DFT results

1. gaseous BaS, name: barium monosulfide: ωB97X-D3(BJ) Ba-S distance 2.465 Å